A neutral aluminum vacancy (site 1 of 2) in Ga2AlAs3 (P1, triclinic) (24-atom cell, from the pure elements) was studied in LDA (remark: doubtful: it includes the strain energy of another functional's geometry), where its formation energy equals 3.87 eV.

A neutral silicon vacancy (8-fold site) in Sr5Si3 (I4/mcm, tetragonal) (32-atom cell, Si-rich) was studied in optB88-vdW (remark: doubtful: it includes the strain energy of another functional's geometry), where its formation energy equals 2.50 eV.

Within LDA, tin replacing chromium in CuCrS2 (copper chromium disulfide) (R3m, rhombohedral) (1 in 7) is found to have a net spin moment of the cell of 17 μB and a largest spin moment on one atom of 2.730 μB.

Within PBE, Fe3Co2Ni (P4/mmm) is found to have a volume of 11.5 Å³ per atom.

MgBe2As2(11-20) surface (P-3m1, trigonal) (15.1 Å film) was studied in HSE06@PBE, where its ionization potential equals 4.74 eV.

ordered Ga0.2Al0.8P0.2Sb0.8(11-20) surface (R3m, rhombohedral) (8.5 Å film) was studied in PBEsol, where its electron affinity equals 4.24 eV.

Sn5ZnO6 (Pm, monoclinic) was studied in LDA, where its calculated band gap equals 0.61 eV.

A sheet of BiSb3Te6 was studied in PBEsol, where its calculated widest gap near the Fermi level equals 0.741 eV and its calculated gap between filled and empty levels equals 0.741 eV.